First-principles data

When the aqueous cleavage of the Si-Si bond of Si(SiH3)2F-SiH3 (a cluster model of silicon) by water (3 further explicit waters, in pure water, associative path) is calculated with ωB97M-V/C-PCM//B3LYP-D4 (remark: this method missed its lab check; the change with temperature is unreliable), the common logarithm of the transition-state theory (TST) rate per bond per second in pure water at 80 °C is -5.5 and the common logarithm of the transition-state theory (TST) rate per bond per second in pure water at 160 °C is -3.5.
We ran ωB97X-D3(BJ) on gaseous SiMe(OH) (name: hydroxo(methyl)silicon) and found that its Hirshfeld charge on Si is 0.24 e, its methyl ligand Hirshfeld charge q(Me) is -0.11 e and its charge on the hydroxy group from Hirshfeld population analysis is -0.14 e.
When Al(CH3)3 adsorbed on Al-terminated θ-CuAl2(001) precovered with 1.6 dmap per nm² (1.83 nm² cell, dmap: 1-dimethylamino-2-propoxide) is calculated with RPBE//rev-vdW-DF2 (remark: the same calculation in rev-vdW-DF2 missed its lab check on clean surfaces), the adsorption energy E_ads (negative = bound) is 0.27 eV.
When gaseous MoCl(PMe3)2 (name: chlorobis(trimethylphosphine)molybdenum) is calculated with ωB97X-D3(BJ), the distance between Mo and Cl is 2.344 angstrom, the center–ligand internuclear distance R(Mo–P) is 2.368 angstrom, the minimum Cl-Mo-P angle is 133 °, the widest Cl–Mo–P angle is 137 ° and the P–Mo–P angle is 90 °.
When CrB-type NbB ((110) single crystal, in-plane transport perpendicular to [001], fully diffuse surface scattering (p = 0)) is calculated with r2SCAN + a Boltzmann size-effect model (remark: not checked against measurements; its bulk resistivity comes from a calculation that missed its lab check), the 295 K resistivity of a 5 nm-thick film is 20.8 μΩ-cm, the 295 K resistivity of a 10 nm-thick film is 15.2 μΩ-cm and the 295 K resistivity of a 20 nm-thick film is 12.1 μΩ-cm.
We ran HISS on an O vacancy with added 2 H near the interface of amorphous SiO2 on amorphous InGaZnO4 (model 2) (1.8 Å into the amorphous SiO2 from interface 2) (remark: one site in one model; a metastable level in HSE06; the same calculation in HSE06 missed its lab check) and found that its Fermi level above the amorphous InGaZnO₄ VBM at which charge states +1 and 0 have equal formation energy is 2.00 eV.
We ran transition-state theory on rev-vdW-DF2//r2SCAN+rVV10 on the reaction Si(nBu)(OH)3 → C4H11O3Si* + H* (by O-H scission; Si(nBu)(OH)3 = butyltrihydroxysilane) on bare Ru(0001) (1.01 nm² cell, gas at 10 Pa) (remark: this method missed its lab check on sticking probabilities; with estimated vibrations) and found that its Arrhenius activation energy at 250 °C, relative to the adsorbed state is 0.25 eV, its base-10 logarithm of the unimolecular rate constant from the adsorbed state in s⁻¹ at 250 °C is 10.4, its log10 of the reverse rate constant in s⁻¹ at 250 °C is 3.6 and its log10 of the probability of reaction per gas-surface collision at 250 °C is 0.0.
We ran HSE06 on r2SCAN geometries on a Zn atom (bonded to 4 O; 3.49 Å from the defect) at an O vacancy holding one H (charge -1; as H on metal; the missing O was bonded to 2 In, 1 Ga and 1 Zn; nearest metals In at 1.8 Å, In at 1.9 Å, In at 2.7 Å, In at 3.3 Å and Ga at 3.6 Å) in amorphous multicomponent oxide with In, Ga and Zn cations in a mole ratio of 5:1:3 (remark: such values missed their lab check; a learned potential made the glass; it may ionize in a larger cell; metals trap two of the electrons, and in HSE06 such forms are almost never as stable as charge +1) and found that its ⁶⁷Zn NQCC (C_Q) is 16.4 MHz.